Computed values

compound; symmetry; theory; remark; ΔE relative to the I4/mmm configuration [meV/atom]
Ba4SbTe2I; Cmme; HSE06; -; 15.37
Yb4SiSe3; P2/c; r2SCAN; doubtful; 1.454